DFT results

At the PET-OMat-S (machine-learned potential) level, a neutral Cd-on-Mn antisite in CdMnSe2 (space group C2/m) (32-atom cell, from the pure elements) shows a defect formation energy of 0.0 eV.